First-principles data

Q: What does PBEsol give for InGa2Al2P5 (I-4m2)?
A: The average electron effective mass is 0.29 mₑ.

Task: estimate the HSE03 result for hexagonal ZrO (P-62m).
Answer: electronic density of states near the Fermi level (within about 0.2 eV) 0.021 states/eV per atom

Q: What does SevenNet-0 (machine-learned potential) give for Cd5MgS6 (C2/m)?
A: The volume per atom is 20.4 Å3/atom.

Q: What does SCAN+rVV10 give for Hf3Se2 (I4/mmm)?
A: The volume per atom is 21.0 Å3/atom.

Q: What does PBEsol give for CdHfO3 (cadmium hafnate) (Cmcm)?
A: The ε_s is 31.5.

Task: estimate the r2SCAN result for BaLaPt2Bi2 (P-3m1) (in the BaLaNi2Bi2 lattice).
Answer: ⟨d_NN⟩ 2.882 Å and Pt-site bond length averaged over the 3 nearest neighbours 2.657 Å

Q: What does PBEsol give for BaCo2O6 (P-31m)?
A: The electronic density of states near the Fermi level (within about 0.4 eV) is 0.539 states/eV per atom, the DOS spin polarization near E_F is -47.88 %, the G_Hill is 40.32 GPa, the isotropic Young's modulus in the Voigt–Reuss–Hill (VRH) scheme is 107.4 GPa, the stiffness matrix element C11 is 196.5 GPa and the stiffness matrix element C12 is 97.89 GPa.

Task: estimate the r2SCAN+D3(BJ) result for ilmenite-type magnesium metagermanate (uniaxial [0001] strain of -3%).
Answer: lowest zone-center optical phonon frequency (negative if imaginary) 213.1 cm^-1, average ε_∞ 3.385, long-wavelength refractive index n_∞ averaged over polarisation directions 1.840 and birefringence (n_e − n_o) -0.097
Measurements on unstrained MgGeO3 (phase not stated) find a refractive index of 1.755 (at 589 nm, middle principal value).

Task: estimate the PET-OMAD-S (machine-learned potential) result for Zr2AuB2 (Cmmm).
Answer: incompressibility 155 GPa

Task: estimate the PBEsol result for CaMgTl2BrCl5 (P1) (at 4 GPa).
Answer: calculated E_g^dir 3.409 eV

Task: estimate the r2SCAN+SOC result for HfCu2 (P6/mmm) (+2.25% (0001) biaxial strain).
Answer: electronic density of states near the Fermi level (within about 0.2 eV) 0.496 states/eV per atom, average band velocity magnitude at E_F 4.514 10⁵ m/s and mean in-plane stress σ_∥ (positive = tensile) 5.119 GPa

Q: What does HSE06 give for AlB3N2As2 (Cmm2)?
A: The volume per atom is 10.5 Å3/atom.

Task: estimate the r2SCAN result for monoclinic disilver carbonate (12 GPa).
Answer: calculated E_g^dir 1.652 eV

Q: What does PBEsol give for PtIr2Cu (P4/mmm)?
A: The c-axis resistivity–mean free path product is 6.715 10⁻¹⁶ Ω m², the ν_VRH is 0.318, the polycrystalline longitudinal elastic wave velocity v_l is 4.817 km/s, the polycrystalline transverse sound velocity is 2.490 km/s and the θ_D from elastic constants is 346.9 K.

Q: What does PBEsol give for MoSi2 (moly disilicide) (P4/mmm) (in the MoAl2 lattice) (remark: doubtful)?
A: The average band velocity magnitude at E_F is 6.637 10⁵ m/s.

Q: What does HSE06 give for Pt2Si (diplatinum silicide) (I4/mmm)?
A: The lowest zone-center optical phonon frequency (negative if imaginary) is 140.8 cm^-1.

Q: What does r2SCAN give for Cd7HgTe8 (P3m1)?
A: The theoretical density is 5.901 g/cm3, the ⟨d_NN⟩ is 2.840 Å, the length of lattice vector a is 4.634 Å, the length of lattice vector c is 30.38 Å and the Te-site bond length averaged over the 4 nearest neighbours is 2.841 Å.

Task: estimate the HSE06 result for SrSbNO2 (Ima2).
Answer: calculated E_g^dir 1.556 eV

Q: What does PBEsol give for BaSnF6 (R-3m) (remark: without LO-TO splitting)?
A: The highest Γ-point phonon frequency is 565 cm^-1.

Q: What does SevenNet-0 (machine-learned potential) give for TiNbCoSi2 (I-4m2) (5 GPa) (remark: without LO-TO splitting)?
A: The highest Γ-point phonon frequency is 602 cm^-1.

Q: What does r2SCAN+D3(BJ) give for Cs2La2SSe3 (P3m1)?
A: The lowest zone-center optical phonon frequency (negative if imaginary) is 33.00 cm^-1, the average ε_∞ is 4.754, the long-wavelength refractive index n_∞ averaged over polarisation directions is 2.180 and the birefringence (n_e − n_o) is -0.178.

Q: What does PET-OMat-S (machine-learned potential) give for Zr4Pt2CN (P-3m1)?
A: The G_Hill is 49.91 GPa, the isotropic Young's modulus in the Voigt–Reuss–Hill (VRH) scheme is 136.2 GPa, the stiffness matrix element C11 is 215.2 GPa, the stiffness matrix element C12 is 112.0 GPa, the stiffness matrix element C13 is 159.4 GPa and the stiffness matrix element C33 is 239.1 GPa.

Task: estimate the optB88-vdW result for MgSc3Pd2 (P4/mmm).
Answer: heat of formation -0.63 eV/atom

Task: estimate the PBEsol result for CaTiCu2Ge (I-4m2).
Answer: basal-plane ρλ 18.25 10⁻¹⁶ Ω m², c-axis resistivity–mean free path product 78.21 10⁻¹⁶ Ω m², ν_VRH 0.320, polycrystalline longitudinal elastic wave velocity v_l 5.061 km/s, polycrystalline transverse sound velocity 2.606 km/s and θ_D from elastic constants 337.0 K